{"formula": "orthorhombic Pd2As", "sg": "Cmc21", "xc": "r2SCAN + spin-orbit coupling", "remark": "The undoped crystal's own electrons and holes change the coefficient by 10 μV/K or more up to 10²¹ per cm³ at 300 K, up to 10²¹ at 600 K and up to 10²¹ at 900 K, and the second set's often at heavier doping and lower temperature too. Those values, of which some even have their sign reversed, hang on the overlap, and on giving electrons and holes the same relaxation time. r2SCAN can close a real gap. HSE06 gives these bands no gap", "undoped Seebeck coefficient (a, 600 K) [μV/K]": -7, "undoped Seebeck coefficient (b, 300 K) [μV/K]": -4, "undoped Seebeck coefficient (b, 600 K) [μV/K]": 1, "undoped Seebeck coefficient (b, 900 K) [μV/K]": 7}
{"formula": "tetragonal LaAgSb2", "sg": "P4/nmm", "xc": "r2SCAN + spin-orbit coupling", "remark": "The undoped crystal's own electrons and holes change the coefficient by 10 μV/K or more up to 10²¹ per cm³ at 300 K, up to 10²¹ at 600 K and up to 10²¹ at 900 K, and the second set's often at heavier doping and lower temperature too. Those values, of which some even have their sign reversed, hang on the overlap, and on giving electrons and holes the same relaxation time. r2SCAN can close a real gap", "undoped Seebeck coefficient (300 K) [μV/K]": -18, "undoped Seebeck coefficient (600 K) [μV/K]": -28, "undoped Seebeck coefficient (900 K) [μV/K]": -29}
{"formula": "orthorhombic CuGeIrS4", "sg": "Imma", "xc": "HSE06 + spin-orbit coupling", "undoped Seebeck coefficient (900 K) [μV/K]": -370}
{"formula": "orthorhombic PbZrS3", "sg": "Pnma", "xc": "HSE06 + spin-orbit coupling", "undoped Seebeck coefficient (a, 900 K) [μV/K]": -66, "undoped Seebeck coefficient (b, 900 K) [μV/K]": -363, "undoped Seebeck coefficient (c, 900 K) [μV/K]": 586}